Computed values

| Compound | Space group | Case | Functional | Remark | Result |
|---|---|---|---|---|---|
| hydroxylated (-111) face of monoclinic-phase HfO<sub>2</sub> bearing 2.3 terminal and 2.3 bridging OH groups per square nanometer | - | N atom (in C4H11HfN2; bonded to 2 C and Hf, and to Hf of the surface; N-C 1.46 to 1.48 Å, N-Hf 2.15 Å, N-surface Hf 2.27 Å) of the adsorbed product of the step O-Hf(NMe2)3* → O-Hf(NMe2)(NMeCH2)* + HNMe2 (earlier: Hf(NMe2)4 binds at O-H and loses NMe2 as HNMe2), coverage 0.76 per nm² | PBEsol ΔSCF on r²SCAN+rVV10 geometries | its lab check passed, but had no case like this; the product may have lower forms | N 1s core ionization energy (relative to the vacuum level of the surface with no adsorbate, calibrated using one experimental peak) 403.01 eV |
| a-Si<sub>3</sub>N<sub>4</sub> with 4.3 NH<sub>2</sub>/nm² and 4.3 NH/nm² | - | HfCl4 adsorbed on a full inhibitor layer of 2,2,6,6-tetramethyl-3,5-heptanedione (enol) (bound by Hthd + NH2* → C11H19O2* + NH3; 1.7 per nm²), 1.16 nm² cell, gas at 10 Pa | transition-state theory on optB88-vdW//r²SCAN+rVV10 | not checked against measurements; one patch of a glass that a learned potential made; the slab has a lower form; with estimated vibrations | base-10 logarithm of the equilibrium fractional coverage of the intact adsorbate at 250 °C, without reactions -8.1 |
| reaction MoO2I2(g) + 3/8 (CH3)2NNH2(g) → Mo(s) + 3/4 CO2(g) + 3/8 N2(g) + 1/2 H2O(g) + 2 HI(g) | - | - | optB88-vdW//rev-vdW-DF2 | this method missed its lab check, putting depositions too far uphill | reaction energy (electronic) 1.63 eV; reaction Gibbs energy at 200 °C with all gaseous species at partial pressures of 1 bar -0.03 eV; reaction Gibbs energy at 300 °C with all gaseous species at partial pressures of 1 bar -0.32 eV; reaction Gibbs energy at 400 °C with all gaseous species at partial pressures of 1 bar -0.61 eV |
| amorphous GaZnO_x (Ga/Zn = 1/1) | - | Ga atom (neighbours O at 1.84, 1.86 and 1.91 Å; H at 1.61 Å; nearest metal Ga at 2.86 Å; 1.55 Å from the defect) at an O vacancy holding one H (charge 0; as H on metal; the missing O was bonded to 2 Ga and 1 Zn; nearest metals Ga at 1.6 Å, Ga at 2.0 Å, Zn at 2.2 Å, Ga at 3.3 Å and Ga at 3.5 Å) | LAK on r²SCAN geometries | not checked against measurements; a learned potential made the glass; it may ionize in a larger cell; the isotropic part lacks core polarization; this form is never the stable one in HSE06 | Ga-69 isotropic HFCC -140 MHz; principal hyperfine parameter A<sub>ii</sub>(⁶⁹Ga), smallest by absolute value -126 MHz; intermediate-magnitude principal value of the ⁶⁹Ga hyperfine tensor -145 MHz; principal value of A(⁶⁹Ga) with the largest magnitude -150 MHz |
| gas-phase dissociative attachment (e + Li(O<sub>2</sub>CH) → O<sub>2</sub>CH + Li⁻) | - | - | ωB97M-V//ωB97X-D3(BJ) | not checked against measurements | thermodynamic threshold (T = 0 K) 4.92 eV |
| bixbyite indium oxide | Ia-3 | substitutional scandium on the indium site (Sc<sub>In</sub>), charge +1, spin 1/2, on the In site with 6 O at a mean 2.19 Å, about C1 symmetry | DD-PBE0 on HSE06 geometries | - | total spin population on the In atoms -0.03 electrons; total spin population on the O atoms 1.04 electrons; total spin population on the Sc atoms -0.01 electrons |
| In-Ga-Zn oxide (amorphous, 1:3:2 metal atomic ratio) | - | O atom (of those within 4 Å) whose 1s level changes most at an O vacancy holding one H (charge +1) | HSE06 ΔSCF on r²SCAN geometries | not checked against measurements; a learned potential made the glass; without the cell's charged background, about 0.2 eV higher per unit of positive charge | O 1s BE shift vs. the defect-free film's O mean (average of 17 sites) 0.42 eV; ΔBE(O 1s) relative to the O mean in the defect-free film (min of 17 sites) -0.58 eV; O 1s chemical shift with respect to the average O 1s binding energy in the defect-free film, highest of 17 sites 1.19 eV; relative O 1s binding energy (O mean in the defect-free film set to zero), mean across the 5 sites with 2 Ga + 1 Zn coordination 0.14 eV; average O 1s chemical shift for oxygen bonded to 3 Ga (3 sites, relative to the mean oxygen binding energy in the defect-free film) 0.69 eV |
| CNH(ads) → CN(ads) + H(ads) on Al-terminated Al<sub>3</sub>Ti(110) | - | - | r²SCAN+rVV10//rev-vdW-DF2 | not checked against measurements | energy change of the surface reaction, each species adsorbed on its own 0.00 eV |
| gas-phase dissociation Ru(allyl)(CO)2⁻ → Ru(CO)2⁻ + allyl | - | - | ωB97M-V//ωB97X-D3(BJ) | not checked against measurements | ΔE of dissociation at 0 K 3.59 eV |
| TiN(111) with θ(O) = 1 at the next N sites and θ(H) = 1/3 on top of the O | - | (ethylcyclopentadienyl)(pyrrolyl)ruthenium adsorbed, 0.93 nm² cell | transition-state theory on r²SCAN+rVV10 | not checked against measurements | Arrhenius E<sub>a</sub> for molecular desorption at 250 °C 1.27 eV; log10 of the pre-exponential for desorption of the adsorbed molecule without reaction, in s⁻¹, at 250 °C 18.7; 150 °C rate constant for desorption as the intact molecule, as log10(k/s⁻¹) 3.5; 250 °C rate constant for desorption as the intact molecule, as log10(k/s⁻¹) 6.4; 350 °C rate constant for desorption as the intact molecule, as log10(k/s⁻¹) 8.3; 450 °C rate constant for desorption as the intact molecule, as log10(k/s⁻¹) 9.7 |
| surface dissociation step RhCl(PF3)* + * → Rh(PF3)* + Cl* on Al/Rh-terminated RhAl(110) | - | - | RPBE//rev-vdW-DF2 | the saddle has no imaginary mode on a rigid slab | transition-state energy relative to the adsorbed reactant 0.31 eV |
| In-Ga-Zn oxide (amorphous, 4:2:3 metal atomic ratio) | - | O atom (of those within 4 Å) whose 1s level changes most at an O vacancy (charge +2) | r²SCAN ΔSCF | not checked against measurements; a learned potential made the glass; some sites aren't minima in HSE06; some sites include a lasting rearrangement of the glass | 1σ spread of the O 1s core-level binding-energy shift over 21 sites 0.57 eV |
| Pt incorporated at one Ru lattice site in the surface plane of RuAl(110) with mixed Al–Ru termination | - | - | RPBE on rescaled rev-vdW-DF2 geometries | the same calculation in rev-vdW-DF2 missed its lab check on pure metals | formation energy of substitutional Pt on the Ru site (referenced to the elemental solids) -1.65 eV; seg. energy (ref. like site at depth 4.2 Å, negative favors this site) -0.37 eV |
| wurtzite-type Al<sub>0.75</sub>Sc<sub>0.25</sub>N substituted with zinc on 18.8% of the cation sites and compensating nitrogen vacancies on 6.25% of the nitrogen sites | - | stress-free, one quasi-random Al27Sc12Zn9N45 cell | r²SCAN+rVV10 | - | low-frequency dielectric constant for E ⊥ c, clamped cell 9.25; ε<sub>33</sub>^S (static) 13.30 |
| amorphous SiO2 with 4.1 OH per nm² | - | trimethylaluminium adsorbed on a full inhibitor layer of (dimethylamino)trimethylsilane (bound by SiMe3(NMe2) + H* → SiC3H9* + C2H7N; 2.8 per nm²), 1.45 nm² cell | r²SCAN+rVV10 | one patch of a glass that a learned potential made; the slab has a lower form | shortest aluminum–carbon distance, from the molecule to an inhibitor 2.66 Å; precursor Al height above the top non-hydrogen atom of the undisturbed layer 0.2 Å; sum of the Bader net atomic charges over the adsorbed molecule 0.01 e |
| diamond cubic silicon | Fd-3m | indium-vacancy complex (In<sub>Si</sub>–Vac<sub>Si</sub>), charge 0, spin 1/2, about C2h symmetry, nucleus: Si with 4 Si at 2.36 to 2.38 Å, 3.93 Å from the atom with the most spin, mean of 2 alike | HSE | sensitive to the k-mesh; the isotropic part lacks core polarization | isotropic hyperfine interaction with the ²⁹Si nucleus -10.4 MHz; silicon-29 dipolar hyperfine coupling constant (A∥ − A<sub>iso</sub>)/2 -1.98 MHz |